DFT results

formula; system; theory; remark; result
monoclinic HfO2(-111) after fluorination to a coverage of 18.3 F/nm²; one impact of a neutral 5 eV H atom, incident along the normal, aimed at a point 0.1 Å from the highest Hf atom, on a line that passes 0.54 Å from F 1.8 Å above the top and 0.10 Å from Hf at the top, slab at 0 K, depths below the host's highest atom, negative above it; r2SCAN molecular dynamics; "the total energy wasn't well conserved; one trajectory, not a mean"; net potential-energy increase ΔE_p after 81.8 fs 0.52 eV
Mo(110), with half a layer of O in threefold hollows (2×1); one impact of a neutral 25 eV Ar atom, incident along the normal, aimed at a point 0.1 Å from the highest Mo atom, on a line that passes 1.77 Å from O 1.1 Å above the top and 1.78 Å from O 1.1 Å above the top, slab at 0 K, depths below the host's highest atom, negative above it; r2SCAN molecular dynamics; one trajectory, not a mean; "net potential-energy increase ΔE_p after 144.2 fs 11.76 eV; net potential-energy increase ΔE_p after 311.1 fs 7.77 eV"
monolayer of MoS2; one impact of a neutral 25 eV Ar atom, incident along the normal, aimed at a point 0.1 Å from the highest Mo atom, on a line that passes 1.77 Å from S at the top and 1.80 Å from S at the top, slab at 0 K, depths below the host's highest atom, negative above it; r2SCAN molecular dynamics; one trajectory, not a mean; "net potential-energy increase ΔE_p after 48.4 fs 14.73 eV; net potential-energy increase ΔE_p after 66.3 fs 14.42 eV; net potential-energy increase ΔE_p after 81.7 fs 16.09 eV; net potential-energy increase ΔE_p after 96.1 fs 16.00 eV; net potential-energy increase ΔE_p after 110 fs 13.21 eV; net potential-energy increase ΔE_p after 123.7 fs 10.11 eV"
initially clean TiN(100) surface with O added to a coverage of 5.6 × 10¹⁴ cm⁻²; recoil ejection of O from the surface, PKA: outermost O with 2 O–Ti bonds to the surface, E_PKA = 9.942 eV, direction: outward normal, cell: 0.71 nm², temperature: 0 K, one trajectory; r2SCAN molecular dynamics; -; "net potential-energy increase ΔE_p after 5.08 fs 1.93 eV; net potential-energy increase ΔE_p after 11.17 fs 5.05 eV; net potential-energy increase ΔE_p after 17.88 fs 6.72 eV; net potential-energy increase ΔE_p after 27.99 fs 7.79 eV; net potential-energy increase ΔE_p after 40.73 fs 8.63 eV; net potential-energy increase ΔE_p after 53.53 fs 8.84 eV"
clean (111) surface of platinum; one impact of a neutral 6.8 eV Xe atom, approach at 45° from perpendicular, extrapolated incoming path passing two first-layer Pt atoms at 1.17 and 1.94 Å, target temperature 0 K, depth increasing inward from the highest host atom; r2SCAN molecular dynamics; one trajectory, not a mean; net potential-energy increase ΔE_p after 381.7 fs 1.03 eV
Si(100)-(2×1):Cl with one Cl per dimer Si atom; one impact of a neutral 25 eV Ar atom, incident along the normal, aimed at a point 0.1 Å from the highest Si atom, on a line that passes 0.75 Å from Cl 1.9 Å above the top and 0.10 Å from Si at the top, slab at 0 K, depths below the host's highest atom, negative above it; r2SCAN molecular dynamics; one trajectory, not a mean; "net potential-energy increase ΔE_p after 1.2 fs -0.01 eV; net potential-energy increase ΔE_p after 7.1 fs 0.08 eV; net potential-energy increase ΔE_p after 13 fs 1.09 eV; net potential-energy increase ΔE_p after 19.3 fs 6.33 eV; net potential-energy increase ΔE_p after 23.8 fs 10.74 eV; net potential-energy increase ΔE_p after 29.6 fs 7.75 eV"
bare W(100); one impact of a neutral 8 eV He atom, incident along the normal, on a line that passes 0.19 Å from W 1.5 Å below the top and 0.21 Å from W 4.7 Å below the top, slab at 0 K, depths below the host's highest atom, negative above it; r2SCAN molecular dynamics; one trajectory, not a mean; net potential-energy increase ΔE_p after 87.5 fs 0.42 eV
hydrogen-terminated Si0.5Ge0.5 (100) in the 2×1 reconstruction with singly capped dimer atoms; recoil ejection of SiH from the surface, kick 25° from the outward normal at a random open azimuth to the group SiH as a whole, which has 3 Si-Ge bonds to the surface and whose Si lies 1.47 Å below the highest atom, 1.22 nm² cell at 0 K, one trajectory after a recoil of 8.095 eV; r2SCAN molecular dynamics; -; "net potential-energy increase ΔE_p after 8.74 fs 1.28 eV; net potential-energy increase ΔE_p after 16.92 fs 3.26 eV; net potential-energy increase ΔE_p after 29.1 fs 5.24 eV; net potential-energy increase ΔE_p after 45.59 fs 5.70 eV; net potential-energy increase ΔE_p after 68.07 fs 6.12 eV; net potential-energy increase ΔE_p after 100.56 fs 6.70 eV"